DFT results

Task: estimate the r²SCAN result for PrBi7Sn6O24 (P1, triclinic).
Answer: ΔHf -1.7 eV atom⁻¹

Q: What does r²SCAN give for Y3GaO6 (P-1, triclinic) (no spin)?
A: The ΔHf is -3.3 eV atom⁻¹.

Q: What does HSEsol give for Cu8Mg4Ge4Te15Cl (Cm)?
A: The ΔHf is -0.4 eV atom⁻¹.

Task: estimate the r²SCAN result for CeIrGeO (P4/nmm, tetragonal).
Answer: ΔHf -2.0 eV atom⁻¹

Task: estimate the r²SCAN result for Ca5Mg (P-62m, hexagonal).
Answer: ΔHf 0.0 eV atom⁻¹

Task: estimate the LDA result for Ca2Pt2Ga (C2/c, monoclinic).
Answer: ΔHf -1.0 eV atom⁻¹

Q: What does r²SCAN give for Sm8Pd7ZnSb16 (I-4m2, tetragonal)?
A: The ΔHf is -0.9 eV atom⁻¹.

Q: What does r²SCAN give for Ti2W2C3 (R-3m)?
A: The ΔHf is -0.6 eV atom⁻¹.